Calculated properties

* tmeda adsorbed on Ni(111), tmeda: tetramethylethylenediamine: r2SCAN+rVV10//rev-vdW-DF2 (remark: the same calculation in rev-vdW-DF2 missed its lab check) energy of adsorption (negative = exothermic) -1.92 eV, formation energy E_f with respect to gaseous CH4, NH3 and H2 4.56 eV
* amorphous In-Ga-Zn oxide (In:Ga:Zn = 4:2:3), O atom (neighbours Zn at 1.89 Å (which has 4 O), In at 2.07 Å (4 O), In at 2.15 Å (6 O); 2.56 Å from the defect) at interstitial H (charge -1; as H on metal; nearest metals In at 1.8 Å, In at 2.0 Å, Ga at 2.8 Å, Zn at 3.3 Å and Zn at 3.4 Å): HSE06 ΔSCF on r2SCAN geometries (remark: not checked against measurements; a learned potential made the glass; usually not the lowest form at this charge; includes a lasting rearrangement of the glass; without the cell's charged background, about 0.2 eV higher per unit of positive charge) O 1s core-level binding energy shift relative to the O average in the defect-free film -0.44 eV
* bare (110) face of tungsten, reaction Mo(PhEt)2 → C16H19Mo* + H* (by C-H scission; Mo(PhEt)2 = bis(ethylbenzene)molybdenum) at a full inhibitor layer of pyridine (bound by pyridine → C5H4N* + ½ H2; 4.7 per nm²), less one molecule per cell,, A = 1.48 nm² per cell: r2SCAN+rVV10 (remark: not checked against measurements; a spectator ligand has slipped on or left its metal; other bonds change too; the inhibitors move aside, over an unknown barrier) activation barrier from the adsorbed state 1.21 eV
* corundum (Al2O3), substitutional Ge impurity at the Al site neighboring a substitutional F impurity at the O site, charge 0, atom: Al with 5 O at 1.80 to 1.99 Å and 1 F at 1.91 Å, 1.9 Å from the defect: PBEsol ΔSCF on r2SCAN geometries (remark: such values missed their lab check, which had only other elements) Al 2p binding energy shift with respect to the pristine bulk 0.40 eV
* missing O atom near the interface of amorphous HfO2 with amorphous InGaZn4O7, a-HfO2 side, 1.0 Å from interface 1, local coordination 2 Hf + 1 Zn: hybrid DFT (HSE06) (remark: one site in one model) total spin magnetisation in charge state 0 0.00 Bohr magnetons, shortest Zn–Hf separation across the vacancy, charge state 0 2.98 Å
* Si2N2O (Cmc21), Al on Si's site, charge 0, spin 1/2, about C1 symmetry, nucleus: N with 2 Si at 1.76 Å and 1 Al at 1.93 Å, with the most spin: PBEsol on HSE06 geometries ¹⁴N isotropic hyperfine coupling constant 10.7 MHz, ¹⁴N dipolar HFCC A_dip (A∥ = A_iso + 2A_dip) 21.5 MHz, ¹⁴N quadrupole coupling constant e²qQ/h 1.96 MHz, Voronoi spin population of the atom 0.465 electrons
* near-interfacial N-DB (backed by 2 Si, H added) in the Si3N4/Si(001) stack, within non-crystalline Si3N4, 1.4 Å from interface no. 2: hybrid DFT (HSE06) (remark: one site in one model; a lower structure may be missing; not checked against measurements) defect passivation energy with chemical potentials set by H2 molecules (Fermi energy at Si midgap, negative if exothermic) -1.68 eV
* B19 MoIr (Pmma): RPBE (remark: not checked against measurements) G/A (ballistic) across (111) 1.12 ×10¹⁵ S/m², mean ballistic G/A, averaged over all planes 1.08 ×10¹⁵ S/m²
* Ru(0001) with a terrace Cl coverage of 6.0 nm⁻², etch step *RuO2 + *Cl → RuO2Cl(g) (the Ru is an adatom, and takes Cl from the terrace), surface area of 1.01 nm² per cell: r2SCAN+rVV10 (remark: not checked against measurements) reaction energy to the adsorbed products, before desorption 0.43 eV, reaction energy to the adsorbed product in its lowest form found -0.10 eV
* fluorinated (-111)-oriented slab of monoclinic HfO2 with 18.3 × 10¹⁴ fluorine atoms per cm², reaction Hf* + F* + Al(CH3)3(g) → Hf(CH3)* + AlF(CH3)2(g) at a top Hf atom (originally bonded to already come out onto the surface, 6.3 Å from its site, and has 6 F), 1.31 nm² cell of a rebuilt version of the surface: ωB97M-V//r2SCAN+rVV10 (remark: not checked against measurements; the surface has many rebuilt forms, and lower ones may exist; the surface is metastable, as it has a lower form) ΔE_uptake of the ligand 0.20 eV
* gas-phase dissociative attachment (e + CO(OH)2 → O + C(OH)2⁻, anion made up of weakly associated fragments), parent molecule: carbonic acid: ωB97M-V//ωB97X-D3(BJ) (remark: not checked against measurements) thermodynamic threshold energy at 0 K 5.26 eV
* Ge vacancy near the interface of pseudomorphic Si0.5Ge0.5 on Si(001), depth in Si0.5Ge0.5 = 3.5 Å relative to interface 1, first-shell neighbours 2×Ge, 2×Si: DFT (r2SCAN) (remark: one site in one model; shallow levels aren't counted; a nearby site is lower; a lower state of another sort isn't counted) thermodynamically stable charge state for EF at the Si0.5Ge0.5 valence band maximum 0.00 e, stable charge state at the CBM of Si0.5Ge0.5 -2 e
* α-Si3N4 (P31c, #159), interstitial Fe atom: DFT (r2SCAN) (remark: a lower state may be missing) number of unpaired electrons per defect of charge +2 4, number of unpaired electrons per defect of charge +1 3, number of unpaired electrons per defect of charge 0 2, number of unpaired electrons per defect of charge -2 0.0, number of unpaired electrons per defect of charge -3 1, number of unpaired electrons per defect of charge -4 0.0
* dissociative electron attachment to gas-phase WCl3Br yielding WCl3⁻ + Br: ωB97M-V//ωB97X-D3(BJ) (remark: not checked against measurements) thermodynamic threshold energy at 0 K 1.26 eV
* wurtzite AlN (P63mc, #186), substitutional Sc impurity at the Al site, neutral defects, 1 × 10²⁰ cm⁻³, directionally averaged: HSE06 (partly with r2SCAN force constants) + T-matrix and Boltzmann transport (remark: the same calculation in r2SCAN missed its lab check) lattice thermal conductivity at 300 K with defect scattering from the mass difference only 269 W/mK, κL (300 K, defect IFC perturbation only) 238 W/mK
* NiSi2 (Fm-3m), free-standing 1.24 nm thick (111) film, 12 atomic layers, both faces Si-terminated and cut 0.78 Å above the next Ni layer, 300 K, current along [10-1], by projection on atomic spheres: DFT (r2SCAN) layer-resolved ballistic conductance fraction (layer 1 from the top, Si plane) 7.4 %, layer-resolved ballistic conductance fraction (layer 2 from the top, Ni plane) 17.1 %, layer-resolved ballistic conductance fraction (layer 3 from the top, Si plane) 2.8 %, layer-resolved ballistic conductance fraction (layer 4 from the top, Si plane) 3.7 %, layer-resolved ballistic conductance fraction (layer 5 from the top, Ni plane) 14.8 %, layer-resolved ballistic conductance fraction (layer 6 from the top, Si plane) 4.1 %